DFT results

Crystal & Symmetry & Functional & Result \\
\hline
Y3PTe2 & P-3m1 & PET-OMat-S (machine-learned potential) & arithmetic mean of the Voigt and Reuss shear moduli 33.92 GPa; E_Hill 86.58 GPa; C11 109.2 GPa; C12 33.28 GPa; C13 51.12 GPa; C33 90.37 GPa \\
Cs2TeO2F4 & C2/m & SevenNet-l3i5 (machine-learned potential) & arithmetic mean of the Voigt and Reuss shear moduli 4.34 GPa; E_Hill 11.70 GPa; ν (Hill average) 0.348; longitudinal sound velocity vl (polycrystalline) 2.072 km s⁻¹; polycrystalline shear wave velocity 1.000 km s⁻¹; θD^el 120.7 K \\
MgLaCuAsP & Cm & PET-MAD-S 1.6 (machine-learned potential) & arithmetic mean of the Voigt and Reuss shear moduli 41.71 GPa; E_Hill 104.2 GPa; maximum phonon frequency at Γ (simulation cell) 350.1 cm⁻¹; MgLaCuP2–MgLaCuAs2 mixing energy (P3m1 endmembers as reference) 3.944 meV per atom; ν (Hill average) 0.249; longitudinal sound velocity vl (polycrystalline) 4.927 km s⁻¹ \\
RbCuZnS2 & Cmme & PET-MAD-S 1.6 (machine-learned potential) & arithmetic mean of the Voigt and Reuss shear moduli 10.01 GPa; E_Hill 26.56 GPa; maximum phonon frequency at Γ (simulation cell) 390.1 cm⁻¹; ν (Hill average) 0.327; longitudinal sound velocity vl (polycrystalline) 3.124 km s⁻¹; polycrystalline shear wave velocity 1.585 km s⁻¹ \\
ordered PbS0.5Se0.5 & Cmmm & PET-OMat-S (machine-learned potential) & arithmetic mean of the Voigt and Reuss shear moduli 24.38 GPa; E_Hill 62.60 GPa; ν (Hill average) 0.284 \\
MgYPd4SnPb & C2/m & SevenNet-0 (machine-learned potential) & arithmetic mean of the Voigt and Reuss shear moduli 15.29 GPa; E_Hill 43.46 GPa; maximum phonon frequency at Γ (simulation cell) 254.1 cm⁻¹; MgYPd4Sn2–MgYPd4Pb2 mixing energy (R-3m endmembers as reference) -3.238 meV per atom; ν (Hill average) 0.421; longitudinal sound velocity vl (polycrystalline) 3.470 km s⁻¹ \\
LiRuO3 & C2/m & MACE-MPA-0 (machine-learned potential) & arithmetic mean of the Voigt and Reuss shear moduli 31.96 GPa; E_Hill 83.09 GPa; ν (Hill average) 0.300; longitudinal sound velocity vl (polycrystalline) 4.849 km s⁻¹; polycrystalline shear wave velocity 2.593 km s⁻¹; θD^el 388.9 K \\
Y2C3N6 & C2/m & SevenNet-0 (machine-learned potential) & arithmetic mean of the Voigt and Reuss shear moduli 37.49 GPa; E_Hill 100.5 GPa; ν (Hill average) 0.340 \\